Calculations on Ag₂CuAsSe₄ (space group I4̄) with DFT-PBEsol yield a cell volume per atom of 24 Å3/atom.